Calculated properties

1. orthorhombic PdNiGeSi in Pmn21: DFT-PBE volume per atom 14.5 A^3/atom